formula & symmetry & case & theory & remark & result & experiment \\
\hline
TeO3 & R-3c & - & HSE06 & doubtful & ΔH$_f$ -0.8 eV per atom & formation enthalpy -348 kJ/mol (298 K) \\
LiH$_3$O$_2$ & C2/m, No. 12 & neutral vacant hydrogen site ($\mathrm{Va_{H}}$) (site 1 of 2), 48-atom supercell & RS-DDH & - & calculated E$_{LUMO}$ − E$_{HOMO}$ 5.699 eV; net magnetic moment of the simulation cell (spin only) 1 μB; maximum local spin moment 0.362 μB & - \\
YPd$_3$S$_4$ & Pm$\bar{3}$n, No. 223 & phosphorus dopant on a sulfur site ($\mathrm{P_{S}}$), site fraction 1/16 & r2SCAN & - & DOS within ~0.4 eV of E$_F$ 0.259 states/eV per atom & - \\
WMoSeTe3 & Pmn21 & - & rVV10 & - & ΔH$_f$ -0.2 eV per atom & - \\
Sr$_3$AsSb & Pmmn, No. 59 & (100) face, slab thickness = 9.5 Å & HSEsol & - & electron affinity χ 2.5 eV & - \\
Rb$_2$LaOsO$_6$ & Fm$\bar{3}$m, No. 225 & (110) face, slab thickness = 12.1 Å & HSE12s & doubtful: it includes the strain energy of another functional's geometry & specific surface energy 0.7 J m⁻² & - \\
WSTe & Imm2 & sheet, 1 layer & r2SCAN+D3(BJ) & - & average nearest-neighbor distance 2.506 Å; separation of the outermost nuclei along the surface normal 3.691 Å; lattice constant a 3.354 Å; unit-cell edge length b 5.769 Å & - \\
SnGeSTe & Pm, No. 6 & - & vdW-DF-C09 & - & calculated E$_g$ 0.5 eV & - \\
AcSbOSe$_2$ & P4/nmm, No. 129 & free-standing 2D crystal, 1L & TASK & - & electron affinity χ 4.4 eV & - \\
Ba$_2$CdSe$_2$F$_2$ & P$\bar{4}$m2, No. 115 & neutral interstitial barium ($\mathrm{Ba_{i}}$), 28-atom supercell & DD-r2SCANH & doubtful & calculated largest E$_g$ near the Fermi energy 2.198 eV & - \\
Ca2SnSe4 & Pbam & (010) surface, 5.8 Å film & PBEsol+D3 & doubtful: it includes the strain energy of another functional's geometry & specific surface energy 0.9 J m⁻² & - \\
HfPt$_6$Cu & P4/mmm, No. 123 & neutral copper-on-platinum antisite ($\mathrm{Cu_{Pt}}$) (next to 4 Hf and 8 Pt), 32-atom supercell & HSE06 & - & DOS within ~0.4 eV of E$_F$ 0.588 states/eV per atom & - \\